Relaxed structures from a DFT study of a Si vacancy near the interface of Al2O3 on 4H-SiC(0001)

They can include metastable forms and reference structures, such as a clean host or a free molecule. Learned potentials proposed many of the starting structures, and made any amorphous part.

A periodic cell (Al50C75H4O81Si74, charge -2, net moment 2 μB), relaxed in r2SCAN:
284
Lattice="11.0974 0 0 -0.4268 11.0892 0 0.2194 0.2714 24.2736" pbc="T T T"
C 8.167 0.782 0.123
C 10.316 3.064 0.222
C 7.304 3.73 0.209
C 4.272 4.42 0.161
C 6.479 6.64 0.212
C 0.429 8.19 0.201
C 5.576 9.612 0.17
C 0.047 0.076 0.291
C 5.163 1.496 0.303
C 3.422 7.491 0.254
C 8.672 8.898 0.25
C 2.575 10.458 0.275
C 2.2 2.319 0.369
C 1.285 5.22 0.375
C 9.456 5.963 0.418
Si 6.472 0.247 0.811
Si 8.595 2.507 0.802
Si 5.594 3.25 0.84
Si 4.731 6.171 0.766
Si 6.886 8.383 0.788
Si 0.448 1.825 0.893
Si 7.725 5.436 0.903
Si 1.699 7.001 0.871
Si 3.91 9.186 0.891
Si 0.861 9.881 0.887
Si 8.99 10.666 0.861
Si 3.48 1.054 0.98
Si 2.63 4.035 1.004
Si 9.906 7.682 0.994
Si 10.7 4.727 1.063
C 6.458 0.278 2.724
C 8.589 2.509 2.728
C 5.59 3.249 2.731
C 4.723 6.208 2.691
C 6.902 8.422 2.694
C 3.462 1.04 2.82
C 0.48 1.791 2.78
C 2.615 4.001 2.829
C 7.727 5.46 2.774
C 1.743 6.961 2.754
C 9.873 7.691 2.841
C 3.872 9.189 2.75
C 0.901 9.912 2.772
C 9.011 10.653 2.754
C 10.714 4.728 2.886
Si 1.746 0.544 3.422
Si 9.858 1.29 3.401
Si 6.876 2.015 3.373
Si 3.903 2.778 3.435
Si 8.986 4.228 3.444
Si 6.002 4.984 3.388
Si 8.147 7.188 3.411
Si 5.171 7.927 3.351
Si 2.179 8.671 3.41
Si 10.288 9.425 3.423
Si 7.303 10.139 3.385
Si 4.33 10.886 3.416
Si 0.914 3.503 3.476
Si 3.033 5.742 3.454
Si 0.065 6.467 3.475
C 6.139 4.861 5.217
C 2.904 5.694 5.236
C 5.209 8.111 5.188
C 1.748 0.541 5.307
C 9.859 1.285 5.298
C 6.873 2 5.28
C 3.891 2.762 5.313
C 0.904 3.479 5.344
C 9.01 4.235 5.327
C 0.037 6.474 5.345
C 8.148 7.199 5.302
C 2.174 8.676 5.299
C 10.289 9.427 5.308
C 7.311 10.143 5.285
C 4.309 10.896 5.301
Si 6.449 0.278 5.915
Si 3.461 1.043 5.926
Si 0.471 1.772 5.938
Si 8.569 2.513 5.928
Si 5.592 3.264 5.928
Si 2.635 4.047 5.925
Si 10.728 4.734 5.946
Si 7.707 5.484 5.941
Si 1.798 6.928 5.935
Si 9.854 7.696 5.935
Si 6.861 8.408 5.935
Si 3.883 9.144 5.93
Si 0.906 9.9 5.931
Si 9.004 10.651 5.923
C 6.444 0.284 7.807
C 3.464 1.038 7.813
C 0.481 1.768 7.825
C 8.573 2.511 7.821
C 5.612 3.261 7.815
C 2.624 4 7.822
C 10.724 4.731 7.834
C 7.74 5.484 7.822
C 1.767 6.946 7.831
C 9.864 7.703 7.817
C 6.873 8.427 7.824
C 3.889 9.167 7.826
C 0.91 9.898 7.82
C 9.008 10.652 7.811
C 4.768 6.223 7.975
Si 8.138 0.782 8.437
Si 5.178 1.539 8.425
Si 2.199 2.284 8.439
Si 10.287 3 8.435
Si 4.343 4.537 8.423
Si 9.44 5.979 8.449
Si 3.503 7.41 8.441
Si 0.486 8.163 8.448
Si 8.572 8.922 8.446
Si 10.725 11.126 8.434
Si 7.308 3.778 8.452
Si 1.349 5.224 8.451
Si 6.426 6.69 8.465
Si 5.594 9.644 8.463
Si 2.617 10.402 8.451
C 8.119 0.776 10.341
C 5.179 1.541 10.305
C 10.274 2.985 10.325
C 9.468 5.996 10.33
C 8.575 8.935 10.332
C 10.726 11.114 10.323
C 2.196 2.276 10.361
C 7.326 3.792 10.381
C 4.328 4.459 10.356
C 1.34 5.204 10.37
C 6.5 6.699 10.389
C 3.443 7.453 10.38
C 0.485 8.163 10.356
C 5.586 9.643 10.388
C 2.61 10.423 10.367
Si 0.476 1.759 10.901
Si 8.555 2.499 10.893
Si 5.619 3.264 10.922
Si 2.635 3.998 10.947
Si 10.709 4.727 10.944
Si 4.764 6.21 10.916
Si 0.908 9.883 10.95
Si 8.998 10.651 10.908
Si 6.403 0.286 10.983
Si 3.488 1.066 10.956
Si 7.799 5.535 11.05
Si 1.76 6.92 10.971
Si 9.863 7.721 10.963
Si 6.879 8.409 11.022
Si 3.87 9.154 10.968
H 0.496 1.707 12.38
H 4.71 6.176 12.421
O 10.616 4.665 12.534
O 9.076 10.739 12.55
O 6.184 0.355 12.625
O 3.632 1.164 12.645
O 8.438 2.436 12.566
O 5.626 3.192 12.607
O 2.764 4.012 12.645
O 9.755 7.9 12.628
O 6.928 8.293 12.631
O 3.738 9.265 12.635
O 0.883 9.702 12.608
O 8.059 5.663 12.701
O 1.82 6.867 12.652
Al 4.028 2.925 13.546
Al 4.243 10.846 13.476
Al 9.34 4.156 13.633
Al 8.137 7.429 13.565
Al 9.561 1.077 13.736
Al 6.909 2.363 13.744
Al 2.025 8.503 13.66
Al 10.164 9.458 13.679
Al 2.552 5.446 13.905
O 10.309 2.654 14.142
O 10.466 11.146 14.421
O 7.963 1.037 14.613
O 5.128 1.96 14.644
O 7.734 3.772 14.606
O 8.714 8.914 14.631
O 2.716 10.165 14.617
O 3.938 4.416 14.729
O 2.884 7.107 14.734
O 0.479 8.795 14.78
O 2.014 1.684 14.903
Al 1.082 11.056 14.864
Al 0.697 2.823 15.044
O 1.27 4.57 14.965
O 9.759 5.26 15.048
O 5.15 10.475 15.147
O 7.617 6.833 15.249
Al 7.943 5.147 15.723
Al 6.682 11.194 15.781
Al 0.138 5.51 15.969
Al 3.818 9.629 16.068
Al 4.729 1.39 16.247
Al 8.143 8.394 16.223
Al 4.433 4.411 16.413
Al 2.836 7.178 16.487
O 10.947 2.413 16.634
O 0.969 6.909 16.625
Al 0.366 8.636 16.6
O 0.577 10.681 16.622
O 6.219 4.4 16.768
O 4.529 8.013 16.83
O 6.389 1.393 16.899
O 2.312 8.897 16.866
O 7.362 10.024 16.901
O 3.467 11.134 17.038
O 4.043 2.791 17.137
O 9.697 8.469 17.16
O 8.877 5.075 17.316
O 3.245 5.549 17.271
Al 0.222 0.957 17.543
O 0.335 4.725 17.635
Al 6.836 2.961 17.692
Al 10.027 3.587 17.747
O 7.281 7.455 17.723
Al 1.912 10.46 17.859
O 8.516 2.641 18.084
Al 5.617 7.784 18.217
O 1.831 1.121 18.366
Al 1.869 5.184 18.413
Al 8.634 6.484 18.36
O 9.644 11.248 18.53
Al 3.27 2.128 18.577
O 0.576 9.072 18.619
Al 7.117 10.32 18.684
O 5.535 9.493 18.886
Al 9.897 9.076 18.987
O 10.614 2.643 19.237
O 2.368 3.57 19.201
Al 9.139 1.477 19.397
O 6.15 3.466 19.359
O 9.819 7.237 19.421
O 2.671 10.034 19.369
O 7.363 0.819 19.547
O 4.594 1.196 19.471
O 5.349 6.466 19.525
O 8.179 9.301 19.608
O 1.685 6.447 19.684
Al 4.297 10.476 19.674
O 8.124 5.511 19.761
Al 1.778 8.424 19.829
Al 6.463 5.123 19.949
Al 1 2.847 20.109
Al 5.908 2.055 20.459
O 3.394 8.149 20.571
Al 9.428 6.282 20.925
O 10.203 9.718 20.918
O 1.506 1.37 21.026
Al 4.414 6.908 21.087
O 9.608 1.172 21.196
O 0.669 4.186 21.185
Al 1.498 5.813 21.434
Al 8.522 9.19 21.408
O 4.519 10.334 21.434
Al 11.144 0.27 21.486
O 1.363 9.064 21.517
O 4.411 2.558 21.596
O 3.413 5.471 21.592
O 11.015 6.841 21.732
O 8.281 7.399 21.703
O 7.199 2.342 21.786
O 6.446 5.15 21.78
O 5.739 7.891 21.845
O 9.246 4.688 22.008
Al 3.022 9.337 22.034
O 7.274 10.367 21.958
Al 2.969 1.442 22.123
Al 8.259 0.949 22.391
Al 7.653 3.958 22.527
Al 0.002 8.506 22.549
Al 5.761 9.606 22.488
Al 3.924 4.064 22.621
Al 6.886 6.79 22.571
Al 10.84 4.202 22.745
O 2.736 10.956 23.012
O 0.379 0.364 23.135
O 3.516 8.015 23.087
O 9.377 9.15 23.102
O 2.583 2.818 23.16
O 1.226 5.256 23.214
H 5.359 1.748 23.483
H 9.735 6.285 23.605

A periodic cell (Al50C75H4O81Si74, net moment 2 μB), relaxed in r2SCAN:
284
Lattice="11.0974 0 0 -0.4268 11.0892 0 0.2194 0.2714 24.2736" pbc="T T T"
C 8.166 0.786 0.122
C 10.313 3.068 0.223
C 7.301 3.735 0.208
C 4.267 4.423 0.158
C 6.477 6.646 0.205
C 0.427 8.194 0.204
C 5.575 9.617 0.174
C 0.046 0.079 0.295
C 5.162 1.504 0.31
C 3.419 7.499 0.256
C 8.668 8.902 0.258
C 2.577 10.462 0.279
C 2.201 2.322 0.376
C 1.28 5.222 0.375
C 9.449 5.968 0.424
Si 4.729 6.176 0.729
Si 6.472 0.255 0.802
Si 8.592 2.511 0.792
Si 5.593 3.259 0.832
Si 6.882 8.388 0.781
Si 0.446 1.829 0.887
Si 7.718 5.44 0.893
Si 1.695 7.003 0.859
Si 3.913 9.191 0.89
Si 0.862 9.884 0.882
Si 8.988 10.671 0.857
Si 3.48 1.057 0.98
Si 2.627 4.043 0.996
Si 9.905 7.687 0.987
Si 10.691 4.729 1.054
C 4.724 6.214 2.647
C 6.456 0.291 2.725
C 8.583 2.517 2.727
C 5.585 3.264 2.741
C 6.897 8.427 2.706
C 3.463 1.042 2.827
C 0.479 1.796 2.784
C 2.608 4.015 2.844
C 7.715 5.467 2.781
C 1.747 6.955 2.768
C 9.877 7.694 2.844
C 3.883 9.186 2.767
C 0.906 9.913 2.776
C 9.01 10.659 2.759
C 10.701 4.733 2.886
Si 5.175 7.913 3.33
Si 1.744 0.547 3.419
Si 9.852 1.299 3.397
Si 6.872 2.03 3.366
Si 3.9 2.775 3.432
Si 8.972 4.234 3.435
Si 5.988 5.004 3.358
Si 3.062 5.753 3.39
Si 8.154 7.196 3.404
Si 2.18 8.678 3.408
Si 10.29 9.432 3.419
Si 7.298 10.151 3.375
Si 4.335 10.887 3.411
Si 0.9 3.509 3.462
Si 0.063 6.467 3.462
C 1.748 0.545 5.307
C 9.847 1.306 5.299
C 6.842 2.069 5.281
C 3.887 2.75 5.316
C 0.917 3.532 5.338
C 8.949 4.267 5.326
C 5.856 5.141 5.281
C 3.25 5.784 5.308
C 0.104 6.458 5.34
C 8.17 7.21 5.299
C 5.129 7.729 5.269
C 2.186 8.674 5.301
C 10.293 9.433 5.306
C 7.27 10.139 5.279
C 4.325 10.846 5.301
C 4.748 6.221 5.555
Si 6.436 0.31 5.915
Si 3.465 1.011 5.928
Si 0.475 1.786 5.939
Si 8.549 2.535 5.933
Si 5.555 3.338 5.925
Si 2.66 4.027 5.941
Si 10.697 4.749 5.948
Si 7.644 5.526 5.93
Si 9.888 7.7 5.931
Si 6.848 8.386 5.919
Si 3.906 9.087 5.926
Si 0.908 9.904 5.932
Si 8.993 10.652 5.921
Si 1.845 6.946 5.95
C 6.434 0.32 7.8
C 3.465 1.014 7.811
C 0.466 1.767 7.82
C 8.543 2.538 7.822
C 5.563 3.343 7.817
C 2.581 3.971 7.824
C 10.684 4.74 7.829
C 7.647 5.527 7.818
C 1.84 6.911 7.832
C 9.887 7.7 7.808
C 6.891 8.464 7.808
C 3.925 9.094 7.819
C 0.92 9.886 7.815
C 9.006 10.665 7.804
Si 8.133 0.799 8.441
Si 5.157 1.567 8.428
Si 2.181 2.247 8.446
Si 10.266 3.001 8.44
Si 9.403 5.998 8.449
Si 8.597 8.936 8.44
Si 2.631 10.36 8.45
Si 10.726 11.121 8.433
Si 7.274 3.806 8.468
Si 4.232 4.546 8.507
Si 1.317 5.209 8.457
Si 6.4 6.797 8.527
Si 3.625 7.296 8.497
Si 0.522 8.151 8.45
Si 5.603 9.671 8.458
C 8.119 0.78 10.337
C 5.174 1.551 10.3
C 10.266 2.98 10.322
C 9.45 5.997 10.32
C 0.499 8.145 10.345
C 8.579 8.934 10.32
C 10.732 11.105 10.318
C 2.194 2.264 10.358
C 7.31 3.8 10.386
C 4.317 4.479 10.396
C 1.326 5.191 10.365
C 6.467 6.704 10.406
C 3.484 7.409 10.392
C 5.593 9.652 10.369
C 2.621 10.4 10.355
Si 0.47 1.751 10.905
Si 8.548 2.502 10.902
Si 5.614 3.257 10.948
Si 10.688 4.722 10.944
Si 0.915 9.868 10.949
Si 9 10.654 10.911
Si 6.405 0.294 10.981
Si 3.488 1.05 10.958
Si 2.609 3.985 10.972
Si 4.772 6.202 11.027
Si 1.762 6.899 10.973
Si 9.865 7.717 10.963
Si 6.882 8.432 11.024
Si 3.89 9.148 10.966
Si 7.792 5.535 11.059
H 0.495 1.707 12.38
O 10.586 4.671 12.528
H 4.747 6.162 12.519
O 9.076 10.739 12.547
O 6.182 0.347 12.613
O 3.627 1.137 12.636
O 8.428 2.445 12.565
O 5.6 3.182 12.619
O 1.834 6.858 12.64
O 9.757 7.898 12.618
O 6.928 8.305 12.623
O 3.761 9.248 12.621
O 0.892 9.676 12.596
O 2.744 3.995 12.654
O 8.025 5.69 12.693
Al 4.255 10.826 13.483
Al 3.986 2.883 13.582
Al 8.132 7.437 13.573
Al 9.57 1.061 13.749
Al 9.346 4.133 13.658
Al 2.011 8.487 13.68
Al 10.182 9.445 13.691
Al 6.903 2.364 13.76
Al 2.549 5.43 13.935
O 10.321 2.641 14.134
O 10.502 11.141 14.398
O 7.965 1.031 14.608
O 5.127 1.93 14.643
O 7.734 3.773 14.602
O 8.717 8.918 14.625
O 2.719 10.158 14.602
O 3.929 4.395 14.736
O 2.879 7.095 14.734
O 0.475 8.757 14.776
O 2.051 1.721 14.862
Al 1.113 11.091 14.868
Al 0.704 2.828 15.049
O 1.259 4.574 14.967
O 9.757 5.253 15.05
O 5.166 10.444 15.133
O 7.619 6.835 15.245
Al 7.935 5.148 15.731
Al 6.687 11.181 15.778
Al 0.13 5.513 15.982
Al 3.831 9.619 16.066
Al 8.15 8.395 16.225
Al 4.741 1.392 16.262
Al 4.44 4.411 16.421
Al 2.842 7.174 16.492
O 10.962 2.404 16.628
O 0.977 6.902 16.641
Al 0.375 8.63 16.602
O 0.596 10.7 16.608
O 6.231 4.397 16.76
O 4.533 8.007 16.826
O 6.403 1.388 16.895
O 2.316 8.896 16.852
O 7.371 10.021 16.901
O 3.478 11.127 17.025
O 4.055 2.792 17.143
O 9.706 8.47 17.153
O 8.883 5.071 17.317
O 3.252 5.546 17.271
Al 0.236 0.96 17.561
O 0.338 4.717 17.638
Al 6.851 2.957 17.689
Al 10.035 3.579 17.747
O 7.293 7.453 17.721
Al 1.924 10.46 17.853
O 8.53 2.63 18.082
Al 5.628 7.782 18.207
O 1.849 1.12 18.372
Al 1.871 5.186 18.412
Al 8.645 6.484 18.361
O 9.661 11.231 18.539
Al 3.28 2.135 18.587
O 0.581 9.081 18.612
Al 7.12 10.318 18.683
O 5.542 9.488 18.885
Al 9.9 9.085 18.976
O 10.632 2.621 19.227
O 2.376 3.575 19.207
Al 9.149 1.467 19.397
O 6.163 3.463 19.355
O 9.826 7.245 19.42
O 2.685 10.023 19.358
O 4.603 1.195 19.47
O 5.358 6.461 19.515
O 7.368 0.817 19.552
O 8.187 9.307 19.611
O 1.687 6.449 19.682
Al 4.305 10.476 19.668
O 8.136 5.511 19.765
Al 1.78 8.428 19.824
Al 6.474 5.119 19.94
Al 1.009 2.845 20.109
Al 5.922 2.048 20.45
O 3.39 8.144 20.582
Al 9.434 6.288 20.921
O 10.207 9.708 20.946
O 1.514 1.37 21.035
Al 4.42 6.899 21.058
O 9.616 1.169 21.199
O 0.672 4.185 21.185
Al 1.501 5.818 21.427
Al 8.519 9.191 21.406
O 4.516 10.338 21.433
Al 11.153 0.269 21.488
O 1.366 9.082 21.513
O 4.417 2.558 21.597
O 3.416 5.475 21.596
O 11.02 6.845 21.737
O 8.285 7.402 21.705
O 7.202 2.341 21.791
O 6.445 5.149 21.777
O 5.728 7.886 21.848
O 9.247 4.691 22.016
Al 3.025 9.34 22.026
O 7.272 10.365 21.966
Al 2.98 1.441 22.121
Al 8.26 0.947 22.381
Al 7.654 3.959 22.517
Al -0.005 8.523 22.528
Al 5.755 9.604 22.481
Al 3.928 4.063 22.606
Al 6.886 6.79 22.556
Al 10.84 4.2 22.735
O 2.749 10.96 23.027
O 0.384 0.36 23.143
O 3.507 8.039 23.102
O 9.368 9.15 23.116
O 2.594 2.814 23.172
O 1.225 5.252 23.219
H 5.354 1.763 23.489
H 9.725 6.288 23.61

A periodic cell (Al50C75H4O81Si74, charge -1, net moment 3 μB), relaxed in r2SCAN:
284
Lattice="11.0974 0 0 -0.4268 11.0892 0 0.2194 0.2714 24.2736" pbc="T T T"
C 8.169 0.783 0.123
C 10.318 3.066 0.223
C 7.306 3.732 0.21
C 4.273 4.423 0.168
C 6.479 6.642 0.217
C 0.432 8.192 0.205
C 5.578 9.614 0.173
C 0.049 0.078 0.292
C 5.166 1.499 0.307
C 3.423 7.495 0.264
C 8.673 8.899 0.253
C 2.578 10.461 0.278
C 2.204 2.321 0.374
C 1.286 5.222 0.376
C 9.456 5.965 0.42
Si 6.475 0.249 0.808
Si 8.597 2.508 0.798
Si 5.598 3.253 0.841
Si 4.733 6.174 0.764
Si 6.887 8.385 0.787
Si 0.45 1.827 0.89
Si 7.726 5.437 0.901
Si 1.7 7.002 0.87
Si 3.913 9.191 0.894
Si 0.864 9.883 0.886
Si 8.992 10.668 0.858
Si 3.483 1.057 0.981
Si 2.632 4.039 1.003
Si 9.908 7.684 0.991
Si 10.7 4.728 1.059
C 6.461 0.281 2.725
C 8.591 2.511 2.728
C 5.593 3.253 2.737
C 4.732 6.213 2.7
C 6.906 8.425 2.697
C 3.465 1.045 2.823
C 0.484 1.794 2.78
C 2.616 4.011 2.84
C 7.729 5.462 2.777
C 1.748 6.958 2.766
C 9.877 7.694 2.841
C 3.876 9.192 2.758
C 0.905 9.914 2.775
C 9.015 10.656 2.754
C 10.714 4.73 2.886
Si 1.749 0.546 3.42
Si 9.861 1.292 3.398
Si 6.88 2.017 3.371
Si 3.908 2.779 3.436
Si 8.988 4.228 3.44
Si 6.01 4.986 3.396
Si 3.053 5.75 3.432
Si 8.152 7.19 3.407
Si 5.179 7.934 3.358
Si 2.182 8.677 3.41
Si 10.291 9.428 3.42
Si 7.307 10.143 3.381
Si 4.334 10.891 3.415
Si 0.912 3.503 3.469
Si 0.062 6.468 3.468
C 6.125 4.877 5.23
C 5.208 8.094 5.2
C 1.751 0.545 5.308
C 9.864 1.29 5.298
C 6.876 2.003 5.28
C 3.895 2.761 5.317
C 0.911 3.49 5.342
C 9.013 4.237 5.325
C 2.905 5.695 5.263
C 0.048 6.47 5.343
C 8.156 7.2 5.299
C 2.177 8.682 5.303
C 10.293 9.43 5.308
C 7.315 10.148 5.283
C 4.312 10.898 5.302
Si 6.453 0.281 5.913
Si 3.463 1.04 5.927
Si 0.473 1.773 5.938
Si 8.571 2.514 5.926
Si 5.6 3.267 5.925
Si 2.634 4.012 5.944
Si 10.725 4.734 5.947
Si 7.71 5.484 5.93
Si 9.858 7.7 5.931
Si 6.867 8.413 5.922
Si 3.89 9.15 5.925
Si 0.904 9.907 5.933
Si 9.007 10.655 5.92
Si 1.777 6.958 5.953
C 6.443 0.284 7.804
C 3.461 1.038 7.814
C 0.477 1.769 7.825
C 8.57 2.513 7.82
C 5.609 3.257 7.814
C 2.615 3.992 7.83
C 10.72 4.731 7.833
C 7.738 5.482 7.814
C 1.755 6.949 7.838
C 9.861 7.703 7.812
C 6.871 8.429 7.814
C 3.885 9.17 7.823
C 0.906 9.9 7.821
C 9.005 10.654 7.809
C 4.746 6.216 7.996
Si 8.137 0.783 8.439
Si 5.176 1.532 8.427
Si 2.19 2.271 8.449
Si 10.282 2.998 8.439
Si 4.327 4.488 8.435
Si 9.439 5.981 8.448
Si 8.572 8.926 8.443
Si 10.72 11.127 8.438
Si 7.308 3.774 8.455
Si 1.336 5.221 8.46
Si 6.457 6.701 8.454
Si 3.463 7.443 8.452
Si 0.472 8.172 8.455
Si 5.593 9.649 8.462
Si 2.61 10.406 8.454
C 8.116 0.777 10.341
C 5.175 1.543 10.304
C 10.269 2.984 10.325
C 9.459 5.997 10.325
C 8.57 8.934 10.326
C 10.723 11.114 10.325
C 2.193 2.274 10.365
C 7.321 3.792 10.379
C 4.324 4.47 10.353
C 1.331 5.202 10.371
C 6.477 6.698 10.366
C 3.445 7.446 10.373
C 0.479 8.162 10.356
C 5.582 9.646 10.379
C 2.607 10.421 10.365
Si 0.471 1.758 10.908
Si 8.551 2.498 10.899
Si 5.619 3.26 10.927
Si 10.696 4.725 10.947
Si 4.759 6.212 10.941
Si 8.993 10.652 10.912
Si 6.402 0.288 10.985
Si 3.485 1.062 10.962
Si 2.624 3.997 10.954
Si 7.791 5.534 11.044
Si 1.749 6.918 10.974
Si 9.856 7.72 10.966
Si 6.873 8.415 11.01
Si 3.871 9.159 10.969
Si 0.903 9.882 10.956
H 0.494 1.709 12.385
H 4.719 6.182 12.438
O 10.599 4.669 12.534
O 6.18 0.347 12.621
O 3.63 1.157 12.645
O 8.432 2.438 12.566
O 5.613 3.192 12.606
O 2.766 4.014 12.642
O 1.822 6.869 12.646
O 9.747 7.898 12.626
O 6.915 8.283 12.614
O 3.744 9.258 12.628
O 0.882 9.693 12.607
O 9.07 10.737 12.551
O 8.029 5.679 12.686
Al 4.244 10.836 13.481
Al 4.014 2.913 13.56
Al 9.343 4.142 13.649
Al 8.123 7.43 13.566
Al 9.56 1.068 13.744
Al 2.011 8.497 13.674
Al 10.162 9.45 13.689
Al 6.904 2.365 13.753
Al 2.548 5.439 13.922
O 10.313 2.646 14.14
O 10.475 11.141 14.415
O 7.96 1.035 14.612
O 5.132 1.955 14.644
O 7.732 3.775 14.601
O 8.701 8.916 14.626
O 2.713 10.159 14.611
O 3.933 4.408 14.732
O 2.878 7.101 14.734
O 0.47 8.776 14.781
O 2.025 1.697 14.886
Al 1.09 11.07 14.869
Al 0.697 2.823 15.05
O 1.263 4.57 14.964
O 9.757 5.256 15.049
O 5.152 10.466 15.142
O 7.613 6.83 15.245
Al 7.936 5.146 15.729
Al 6.683 11.188 15.782
Al 0.132 5.51 15.976
Al 3.821 9.625 16.069
Al 8.141 8.392 16.225
Al 4.734 1.391 16.252
Al 4.436 4.41 16.418
Al 2.837 7.176 16.49
O 10.951 2.408 16.634
O 0.971 6.905 16.633
Al 0.367 8.632 16.605
O 0.582 10.688 16.617
O 6.225 4.397 16.763
O 4.529 8.011 16.828
O 6.394 1.391 16.898
O 2.311 8.896 16.859
O 7.363 10.021 16.902
O 3.469 11.132 17.031
O 4.047 2.791 17.139
O 9.697 8.467 17.157
O 8.88 5.074 17.318
O 3.248 5.547 17.27
Al 0.226 0.957 17.554
O 0.337 4.72 17.637
Al 6.841 2.958 17.694
O 7.284 7.452 17.721
Al 10.03 3.583 17.75
Al 1.915 10.458 17.857
O 8.521 2.636 18.086
Al 5.62 7.783 18.214
O 1.837 1.118 18.37
Al 1.87 5.184 18.414
Al 8.638 6.485 18.362
O 9.649 11.238 18.535
Al 3.274 2.129 18.582
O 0.577 9.074 18.616
Al 7.117 10.317 18.686
O 5.536 9.49 18.887
Al 9.897 9.08 18.986
O 10.623 2.632 19.234
O 2.371 3.571 19.203
Al 9.142 1.472 19.4
O 6.154 3.465 19.359
O 9.821 7.241 19.423
O 2.679 10.024 19.362
O 4.597 1.195 19.473
O 5.352 6.464 19.522
O 7.364 0.817 19.55
O 8.18 9.3 19.61
O 1.687 6.447 19.683
Al 4.3 10.475 19.675
O 8.128 5.512 19.764
Al 1.778 8.426 19.831
Al 6.468 5.121 19.948
Al 1.004 2.845 20.111
Al 5.913 2.052 20.458
O 3.389 8.144 20.584
Al 9.431 6.285 20.926
O 10.204 9.714 20.927
O 1.512 1.371 21.031
Al 4.419 6.903 21.076
O 9.613 1.17 21.199
O 0.672 4.186 21.186
Al 1.502 5.815 21.433
Al 8.522 9.189 21.409
O 4.518 10.334 21.436
Al 11.15 0.268 21.487
O 1.364 9.077 21.518
O 4.416 2.558 21.599
O 3.417 5.472 21.596
O 11.019 6.843 21.735
O 8.283 7.399 21.71
O 7.202 2.341 21.789
O 6.446 5.148 21.782
O 5.735 7.887 21.849
O 9.248 4.689 22.012
Al 3.024 9.336 22.038
O 7.275 10.365 21.963
Al 2.975 1.443 22.125
Al 8.261 0.947 22.388
Al 7.655 3.957 22.524
Al 0.002 8.512 22.543
Al 5.759 9.604 22.487
Al 3.931 4.065 22.619
Al 6.885 6.788 22.57
Al 10.842 4.202 22.742
O 2.744 10.959 23.021
O 0.386 0.363 23.138
O 3.515 8.024 23.102
O 9.378 9.151 23.107
O 2.592 2.819 23.168
O 1.228 5.256 23.218
H 5.361 1.754 23.487
H 9.735 6.285 23.607
